Computed values

Task: estimate the r2SCAN meta-GGA result for diffusion of interstitial cobalt in AlLaO₃ (R3̄c) (rhombohedral, q=0, unpaired electrons: 1).
Answer: E_mig for 3D diffusion 1.40 eV

Q: What does CCSD(T) embedded in RPA+ give for diffusion of interstitial beryllium in C (diamond-cubic, q=+2)?
A: The barrier to long-range migration in 3D is 1.41 eV.

Task: estimate the RPA+ on HSE06's orbitals result for lithium vacancy hopping in ILi (rock-salt, q=-1).
Answer: migration energy for a single jump over the shortest distance (4.26 Å) 0.27 eV

Q: What does RPA+ on HSE06's orbitals give for diffusion of interstitial sulfur in HfO₂ (polar orthorhombic, q=+2) (remark: this method missed its lab check)?
A: The E_m along [0 0 1] is 1.24 eV.

Q: What does r2SCAN meta-GGA give for diffusion of interstitial chlorine in N₂OSi₂ (orthorhombic, q=-1) (remark: this method missed its lab check)?
A: The E_m along [0 0 1] is 0.61 eV.

Q: What does r2SCAN meta-GGA give for B migration by the interstitial mechanism in HfZrO4 (Pc) (ordered ferroelectric, charge -1)?
A: The E_m along [0 0 1] is 1.51 eV, the activation barrier for migration along the (0 1 0) plane (upper bound) is 2.00 eV and the upper limit of the migration energy for three-dimensional diffusion is 2.74 eV.

Task: estimate the r2SCAN+rVV10 on a learned potential's paths result for zinc vacancy hopping in Ba₂Sb₂Zn (Ibam) (ion charge: 2, path: the easiest).
Answer: migration energy barrier 1.31 eV

Task: estimate the RPA+ on r2SCAN's orbitals result for I migration by the vacancy mechanism in NaI (rock-salt, charge +1).
Answer: migration energy for a single jump over the shortest distance (4.57 Å) 0.77 eV

Q: What does HSE06 hybrid DFT give for diffusion of interstitial copper in GeO₂ (P4₂/mnm) (rutile, q=+1)?
A: The E_m along [0 0 1] is 0.11 eV.

Q: What does r2SCAN meta-GGA give for Sb migration by the interstitial mechanism in Cu2O (Pn-3m) (cuprite, charge +1) (remark: The lowest form's or the saddle's largest moves, in the smaller cell and then in HSE06, add up to over 0.8 Å, so HSE06's value is less sure; In HSE06, in the smaller cell, the end of a hop relaxed to below the form that HSE06's barrier counts from, so that barrier may be too low by about 0.2 eV)?
A: The E_mig for 3D diffusion is 0.57 eV.

Task: estimate the RPA+ on HSE06's orbitals result for diffusion of interstitial antimony in CSi (3C, q=+3) (remark: r2SCAN's barrier changed by -0.59 eV from the smaller supercell to the larger, so it may not be converged in the cell's size; In r2SCAN a form with the displaced host atom further from the guest, or the host further rearranged, lies up to 0.5 eV below the lowest compact form; this method missed its lab check).
Answer: barrier to long-range migration in 3D 3.41 eV

Task: estimate the HSE06 on a learned potential's paths result for Ca migration by the vacancy mechanism in CaZrGeO5 (P-1) (charge: 2, path: the easiest).
Answer: migration energy barrier 2.12 eV